Task: estimate the r²SCAN molecular dynamics result for the recoil ejection of HfCl4 from the surface of initially bare amorphous HfO2, with O replaced by 2 Cl at 7.5 per nm² (HfCl4 kicked as a unit along the outward surface normal, shared ligands included, bound by 2 Hf-Cl and 1 Cl-Hf bonds, Hf 1.39 Å below the topmost atom, 1.19 nm² supercell, T = 0 K, one 5.693 eV recoil trajectory) (remark: a learned potential made the glass).
Answer: potential energy gained by the system at time 602.02 fs 2.53 eV and potential energy gained by the system at time 671.02 fs 3.08 eV

Task: estimate the r²SCAN molecular dynamics result for the recoil ejection of W from the surface of clean W(211) (single trajectory, 10.59 eV recoil of the topmost W atom along the outward surface normal, 8 W–W bonds to the substrate, cell area 0.98 nm², T = 0 K).
Answer: potential energy gained by the system at time 16.35 fs 1.60 eV, potential energy gained by the system at time 35.12 fs 3.94 eV, potential energy gained by the system at time 53.43 fs 5.55 eV, potential energy gained by the system at time 79.5 fs 7.08 eV, potential energy gained by the system at time 111.63 fs 8.28 eV and potential energy gained by the system at time 147.63 fs 9.01 eV

Q: What does r²SCAN molecular dynamics give for one impact of a neutral 25 eV Xe atom on amorphous SiO2 with 4.1 Si-CH3 per nm² (incident along the normal, aimed at a point 0.1 Å from the highest Si atom, on a line that passes 1.28 Å from H 1.7 Å above the top and 1.40 Å from C 0.8 Å above the top, slab at 0 K, depths below the host's highest atom, negative above it) (remark: the total energy wasn't well conserved; one trajectory, not a mean; a learned potential made the glass)?
A: The potential energy gained by the system at time 64.3 fs is 10.35 eV, the potential energy gained by the system at time 74.8 fs is 11.97 eV, the potential energy gained by the system at time 155.8 fs is 14.92 eV, the potential energy gained by the system at time 236.5 fs is 13.27 eV, the potential energy gained by the system at time 357.6 fs is 7.20 eV and the potential energy gained by the system at time 438.6 fs is 5.97 eV.

Task: estimate the r²SCAN molecular dynamics result for one impact of a neutral 50 eV Ar atom on clean Cu(111) (θ_i = 55° from the normal, impact parameters b_1 = 1.03 Å and b_2 = 1.82 Å (both top-layer Cu), T_s = 0 K, depth = 0 at the topmost host atom, negative above) (remark: one trajectory, not a mean).
Answer: potential energy gained by the system at time 0.8 fs -0.03 eV, potential energy gained by the system at time 5 fs -0.03 eV, potential energy gained by the system at time 9.2 fs 0.01 eV, potential energy gained by the system at time 13.4 fs 0.13 eV, potential energy gained by the system at time 17.6 fs 0.46 eV and potential energy gained by the system at time 21.8 fs 1.19 eV